Task: estimate the HSE06, on r2SCAN's cells result for Rb2MgHgBr6 (#83).
Answer: dE_g/dP (HSE06) 126.0 meV per GPa and band-gap deformation potential ∂Eg/∂ln V calculated with HSE06 -3.45 eV

Task: estimate the HSE06 result for RbBa2Nb3O10 (#38).
Answer: calculated Eg 2.8 eV